DFT results

Crystal; Symmetry; System; Method; Density of electronic states g(E) within roughly 0.4 eV on either side of the Fermi level [states/eV per atom]
Ba8Pt2Pd3; C2/m; neutral Pt antisite on the Pd site (PtPd) (site 2 of 2), 26-site supercell; r²SCAN; 0.523